Calculated properties

| Compound | Space group | System | Functional | Remark | Result |
|---|---|---|---|---|---|
| Li6SnSi2F18 | P3, no. 143 | - | PBEsol+D3 | doubtful: it includes the strain energy of another functional's geometry | formation energy -3.03 eV/atom |
| HfSnPtSe6 | R3, no. 146 | sheet, 2L | optB88-vdW | - | electron affinity 5.01 eV |
| CaZn2Si2 | I4/mmm | - | HSE06 | - | density of states within about 0.4 eV of the Fermi level 0.172 states/eV per atom |
| BaCaCu8P4 | C2/m, no. 12 | - | WC | - | density of states within about 0.4 eV of the Fermi level 0.349 states/eV per atom |